DFT results

[r2SCAN] VNbO5 (space group #31), Hf(Nb) center, 25% Hf doping: net magnetic moment of the simulation cell (spin only) = 1 μB, maximum atom-resolved spin moment = 0.787 μB
[LDA] AlInPSb (space group #160), In(Al)^× center (next to 3 P and 1 Sb), pure-element reservoirs, 32-atom supercell (remark: doubtful: it includes the strain energy of another functional's geometry): E_f = 0.10 eV
[v2-sregTM] Ga2In3P5 (space group #119), (100)-oriented surface, 4.0 Å thin film: calculated smallest direct gap = 1.576 eV
[PBEsol] Ag2KFrTe2 (space group #164), Bi(Te) center, on 1 of 8 sublattice sites (remark: doubtful: the moment doesn't fit the electron count, so bands are partly filled on this k-mesh): net magnetic moment of the simulation cell (spin only) = 0.522 μB, maximum atom-resolved spin moment = 0.095 μB
[MACE-MPA-0 (machine-learned potential)] Ca8Pd3Au3Zn2 (space group Fmm2): bulk modulus B0 = 42 GPa
[HSE12s] Co5InRhNi (space group Pm): density of electronic states g(E) within roughly 0.4 eV on either side of the Fermi level = 0.247 states/eV per atom, spin polarisation in the vicinity of the Fermi level = -15.22 %, maximum atom-resolved spin moment = 2.468 μB
[PBE0] CoScCa3O6 (space group #167), Sn(Co) center, on 1 of 4 sublattice sites: calculated largest energy gap near the Fermi level = 3.647 eV, calculated HOMO-LUMO energy gap ΔEHL = 0.000 eV, net magnetic moment of the simulation cell (spin only) = 1 μB, maximum atom-resolved spin moment = 0.570 μB
[HSE06] PuCaO4 (space group #166), (11-20)-oriented surface, 3.8 Å thin film: calculated band gap = 1.86 eV
[rVV10] Ba2NiF6, (0001) film, about 9 Å thick (on the ordered crystal's own axes), with Ca for the outermost Ba: calculated band gap = 2.05 eV
[HSE06] CsTe4 (space group #14), v(Te)^× center (site 2 of 4), supercell of 40 atoms: calculated largest energy gap near the Fermi level = 1.121 eV, calculated HOMO-LUMO energy gap ΔEHL = 1.121 eV
[PBEsol] Cs3H2F (space group #71): G_VRH = 8.57 GPa, isotropic Young's modulus in the Voigt–Reuss–Hill (VRH) scheme = 21.32 GPa, νH = 0.243, polycrystalline longitudinal elastic wave velocity vl = 2.505 km s⁻¹, isotropic aggregate VS = 1.459 km s⁻¹, Debye temperature from elastic wave velocities = 157.1 K
[PBEsol+D3(BJ)] SnTeS4 (space group Pmn21), sheet, 4 layers: valence band maximum below the vacuum level = 5.90 eV
[HSE06] Hf8C5N3 (space group R-3m), neutral Hf vacancy (next to 3 C and 3 N), 32-atom cell, from the pure elements (remark: doubtful: it includes the strain energy of another functional's geometry): E_f = 5.95 eV
[r2SCAN] Ho2SbO2 (space group I4/mmm): calculated band gap = 0.00 eV
[PBEsol] Pt2Y3Si3 (space group #63), As(Si) center (9-fold site), on 1 of 18 sublattice sites: density of electronic states g(E) within roughly 0.4 eV on either side of the Fermi level = 0.448 states/eV per atom
[r2SCAN] MgPd6Ag5 (space group Cmmm), (010) surface, 12.0 Å film: surface energy = 1.29 J/m2